GGA-PBEsol gives Hf2CoRh in P4/mmm a formation energy of -0.63 eV per atom.

r2SCAN meta-GGA gives La2SSe2 in C2/m a calculated band gap of 2.27 eV.